DFT results

According to PBEsol, Ba3MgSe4 [Pm-3m] has a hole mass (harmonic mean over directions) of 0.273 m_e, a shear modulus (Hill average) of 23.28 GPa, a Young's modulus (Hill average) of 59.07 GPa, a highest zone-centre vibration of the computed cell of 146.7 cm⁻¹, a Poisson's ratio (Hill average) of 0.269 and a longitudinal speed of sound in a polycrystal of 3.909 km/s. At the mBEEF level, SrCa2As2 [P-3m1] shows a hole mass (harmonic mean over directions) of 0.680 m_e.